Calculated properties

Compound; Symmetry; Theory; Surface energy [J/m²]
(110)-oriented tetragonal V5Si4 surface; #92; r2SCAN; 1.79